Task: estimate the transition-state theory on HSE06-D3(BJ)//r2SCAN+rVV10 result for the reaction Ru(dmbd)(CO)3 → Ru(dmbd)(CO)2* + CO (Ru(dmbd)(CO)3 = tricarbonyl(2,3-dimethylbutadiene)ruthenium) on Si(100)-(2×1) surface with one NH₂ and one H per dimer and all NH₂ groups aligned on one side of the row (supercell area 1.18 nm², p_gas = 10 Pa) (remark: r2SCAN+rVV10 missed its lab check on sticking probabilities).
Answer: activation energy for reaction out of the adsorbed state from the Arrhenius equation at 250 °C 1.66 eV, log10[k(250 °C)/s⁻¹] for the adsorbed precursor state reacting -2.9, base-10 logarithm of the reverse rate coefficient in s⁻¹ at 250 °C 7.5 and log10 of the reactive sticking coefficient at 250 °C -15.2

Task: estimate the transition-state theory on optB88-vdW//r2SCAN+rVV10 result for the reaction Mo(CO)6 → Mo(CO)5* + CO on surface-hydroxylated (1̄11)-oriented monoclinic HfO₂ carrying 2.3 terminally bound and 2.3 bridged OH per nm² (supercell area 1.31 nm², p_gas = 10 Pa) (remark: r2SCAN+rVV10 missed its lab check on sticking probabilities; with estimated vibrations).
Answer: activation energy for reaction out of the adsorbed state from the Arrhenius equation at 250 °C 1.25 eV, log10[k(250 °C)/s⁻¹] for the adsorbed precursor state reacting 1.3, base-10 logarithm of the reverse rate coefficient in s⁻¹ at 250 °C 3.0 and log10 of the reactive sticking coefficient at 250 °C -8.9

Task: estimate the transition-state theory on r2SCAN+rVV10 result for the reaction O-H* + MoCl5 → O-MoCl4* + HCl at a full inhibitor layer of benzoic acid (bound by PhCOOH + OH* → C7H5O2* + H2O; 3.4 per nm²), less one molecule per cell, on a-SiO₂ (4.1 OH/nm²) (supercell area 1.45 nm², p_gas = 10 Pa) (remark: not checked against measurements; one patch of a glass that a learned potential made; the slab has a lower form; with estimated vibrations).
Answer: activation energy for reaction out of the adsorbed state from the Arrhenius equation at 400 °C 1.67 eV, log10(A / s⁻¹) for the reaction from the adsorbed state at 400 °C 13.2, log10[k(400 °C)/s⁻¹] for the adsorbed precursor state reacting 0.7, base-10 logarithm of the reverse rate coefficient in s⁻¹ at 400 °C 8.0 and log10 of the reactive sticking coefficient at 400 °C -8.1

Task: estimate the transition-state theory on optB88-vdW//r2SCAN+rVV10 result for the reaction MoO2Br2 → MoO2Br* + Br* at a full inhibitor layer of butanethiol (bound by BuSH → C4H9S* + ½ H2; 6.1 per nm²) on clean (110) facet of W (supercell area 1.48 nm², p_gas = 10 Pa) (remark: not checked against measurements; from a constrained structure, not a true saddle; the adsorbed precursor is ionized, so this holds only at about one per cell; the inhibitors move aside, over an unknown barrier; the top may be a constrained point on the way into the layer; with estimated vibrations).
Answer: activation energy for reaction out of the adsorbed state from the Arrhenius equation at 400 °C 3.04 eV and log10[k(400 °C)/s⁻¹] for the adsorbed precursor state reacting -10.6